Simulation summary

| crystal | case | method | e²qQ/h of ²⁷Al [MHz] | EFG asymmetry parameter η | spin density integrated over the atom's Voronoi cell [electrons] | s-orbital spin population in the atom's PAW sphere [electrons] | spin-up minus spin-down p occupation in the atom's PAW sphere [electrons] |
|---|---|---|---|---|---|---|---|
| alpha-Al2O3 | Sb-for-Al substitution, charge -1, spin 1/2, about C3 symmetry, nucleus: Al with 6 O at 1.85 to 2.00 Å, 4.63 Å from the atom with the most spin, mean of 3 alike | HSE06 | 2.67 | 0.29 | 0.002 | 0.001 | 0.001 |